rhombohedral Sc4NiIrCu2 in R-3m, #166 by r²SCAN => elastic constant C11 186 GPa, elastic constant C12 86.3 GPa, elastic constant C13 81.0 GPa, elastic constant C33 189 GPa, elastic constant C44 46.6 GPa, elastic constant C14 -5.9 GPa
tetragonal Sr2RuCu3Ge4 in P-4m2, #115 by r²SCAN (remark: metallic, and in good metals electrons carry most of the heat) => Pugh's ratio B/G 2.00, longitudinal wave speed cL 4.58 km/s, transverse speed of sound 2.51 km/s, average acoustic velocity 2.80 km/s, θD 315 K, minimum lattice thermal conductivity κ_min 0.76 W m-1 K-1
Li3BaSb2 in C2/m by r2SCAN+rVV10 => average Bader volume per Li atom 4.1 Å^3, average Bader volume per Ba atom 30.2 Å^3, average Bader volume per Sb atom 55.7 Å^3
monoclinic Am3SbO3 in C2/m, #12 by r²SCAN => average partial charge on americium by Bader partitioning 1.74 e, average partial charge on antimony by Bader partitioning -1.22 e, average partial charge on oxygen by Bader partitioning -1.33 e
KPu(SO4)2 in P-1 by r2SCAN+U => number of 3p electrons per potassium atom in filled states 6.0, band center ε_3p − E_VBM of occupied K states -12.37 eV, number of 6d electrons per plutonium atom in filled states 1.1, band center ε_6d − E_VBM of occupied Pu states -6.02 eV, number of 5f electrons per plutonium atom in filled states 5.2, band center ε_5f − E_VBM of occupied Pu states -0.80 eV
Fe3Sn in I4/mmm by r²SCAN => ωp 6.17 eV, Fermi-surface rms average of vF 6.05 ×10⁵ m/s, ρ·λ 10.5 ×10⁻¹⁶ Ω m², minimum plasma frequency 6.16 eV, max. plasma freq. 6.19 eV, ρλ along the most favorable axis 10.0 ×10⁻¹⁶ Ω m²
orthorhombic LiCm2HO3 in Immm, #71 by r²SCAN => total moment μ_tot 0.00 μB per formula unit
Na2MnGe2Se6 in I4/mcm by r2SCAN+rVV10 => incompressibility 22 GPa
cubic ZnNiCr4S8 in F-43m, #216 by r²SCAN => pressure derivative of the band gap -21.6 meV/GPa, calculated volume deformation potential of the band gap aV 2.00 eV, calculated direct-gap volume deformation potential aV 2.43 eV, relative change in magnetic moment per unit volumetric strain, (dM/M)/(dV/V) 0.49, bulk modulus (K) 92.3 GPa
tetragonal SrPd4Au8 in I4/mmm, #139 by r²SCAN => interband part of Im ε(ω) at a photon energy of 3 eV 11, interband part of Im ε(ω) at a photon energy of 5 eV 4.8
SrPd2In2 in I4/mmm by r²SCAN => reflectance at a wavelength of 450 nm 46 %, reflectance at a wavelength of 550 nm 69 %, reflectance at a wavelength of 633 nm 77 %, reflectance at a wavelength of 650 nm 77 %
CuFe2S4 in R3m by r²SCAN => mean atomic volume 15.5 Å3/atom
orthorhombic nickel(II) selenite in Pnma, #62 by HSE => calculated E_gap 4.43 eV
Pd2CuGa6 in P-3m1 by r²SCAN => interband part of Im ε(ω) at a photon energy of 3 eV 12, interband part of Im ε(ω) at a photon energy of 5 eV 4.3
orthorhombic MgSn in Pmmn, #59 by r²SCAN => E_form -0.07 eV per atom
Y4C2BiS in P-6m2 by r²SCAN => ωp 2.98 eV, Fermi-surface rms average of vF 7.07 ×10⁵ m/s, ρ·λ 46.6 ×10⁻¹⁶ Ω m², minimum plasma frequency 0.50 eV, max. plasma freq. 3.63 eV, ρλ along the most favorable axis 31.9 ×10⁻¹⁶ Ω m²
hexagonal ZrCrAs in P-62m, #189 by r²SCAN => average Bader volume per Zr atom 15.0 Å^3, average Bader volume per Cr atom 13.5 Å^3, average Bader volume per As atom 21.8 Å^3
Ca4H6O in P42/nmc by HSE => calculated minimum direct band gap 4.18 eV, bandgap calculated with spin–orbit coupling (SOC) 4.18 eV
rhombohedral CuNiF2 in R-3m, #166 by r2SCAN+U+rVV10 => relative change in magnetic moment per unit volumetric strain, (dM/M)/(dV/V) 0.03, bulk modulus (K) 25.9 GPa
Zr3RuO in Cmcm by r²SCAN => zz component of the Ru electric-field-gradient tensor in its principal axis system 11.6 ×10²¹ V/m², ηQ(Ru) 0.82, magnitude of CQ(Ru) 129 MHz, Ru NQR frequency ν_NQR (highest line) 35.2 MHz, zz component of the O electric-field-gradient tensor in its principal axis system -1.16 ×10²¹ V/m², ηQ(O) 0.07
triclinic C8H14O12Zn in P-1, #2 by r2SCAN+rVV10 => elastic constant C24 1.5 GPa, elastic constant C25 -1.4 GPa, elastic constant C26 0.8 GPa, elastic constant C34 11.7 GPa, elastic constant C35 -6.8 GPa, elastic constant C36 10.1 GPa
CaYAgSe3 in C2/m by r2SCAN + SOC => valence-band spin splitting 0.00 meV, VB spin-splitting coefficient α 0.00 eV Å, magnitude of the conduction-band spin splitting 0.00 meV, coefficient α of the linear-in-k spin splitting in the conduction band 0.00 eV Å
cubic La6Mg2CO in Fm-3m, #225 by r²SCAN => number of 2p electrons per oxygen atom in filled states 4.8, centre of gravity of the occupied O 2p states with respect to the Fermi energy -4.70 eV
C13H9N3O in Cc by r2SCAN+rVV10 => effective hole mass 28° away from the [101] direction 0.85 mₑ, effective hole mass 18° away from the [10−1] direction 10 mₑ, mh* along b 49 mₑ
FrIrTeO6 in Imma by HSE => largest unsigned sphere-projected magnetic moment among iridium sites 0.80 μ_B
tetragonal Mg5AuZn4 in P4/mmm, #123 by r²SCAN => E_form -0.18 eV per atom
orthorhombic KSb3O4Br2 in Amm2, #38 by r²SCAN => conduction-band density-of-states effective mass 0.91 mₑ, 300 K effective density of conduction-band states NC 2.2e+19 per cm³, E_CB2 − E_CB1 0.81 eV, valence-band hole effective mass 1.6 mₑ, DOS effective mass m*_DOS (holes) 5.2 mₑ, NV (300 K) 3e+20 per cm³
Zn2FeSbO6 in P21/m by r2SCAN+U => average Bader volume per Zn atom 9.2 Å^3, average Bader volume per Fe atom 7.5 Å^3, average Bader volume per Sb atom 8.8 Å^3, average Bader volume per O atom 11.5 Å^3
trigonal K3CeNb2O8 in P-3m1, #164 by r2SCAN+U => me* (∥ ab) 1.4 mₑ, electron effective mass me* along the c direction 2.5 mₑ
hexagonal Zr3NiIrAuAl3 in P-6, #174 by r²SCAN => interband part of Im ε(ω) at a photon energy of 0.5 eV 21, interband part of Im ε(ω) at a photon energy of 0.75 eV 31, interband part of Im ε(ω) at a photon energy of 1 eV 38, interband part of Im ε(ω) at a photon energy of 1.25 eV 36, interband part of Im ε(ω) at a photon energy of 1.5 eV 31, interband part of Im ε(ω) at a photon energy of 2 eV 24
tetragonal LaCoNiGe2 in I-4m2, #119 by r²SCAN => zz component of the La electric-field-gradient tensor in its principal axis system -2.68 ×10²¹ V/m², ηQ(La) 0.00, magnitude of CQ(La) 13.3 MHz, La NQR frequency ν_NQR (highest line) 2.86 MHz, zz component of the Co electric-field-gradient tensor in its principal axis system -2.86 ×10²¹ V/m², ηQ(Co) 0.00
rhombohedral Ba8Ag3Au in R-3m, #166 by r2SCAN+rVV10 => E_form -0.20 eV per atom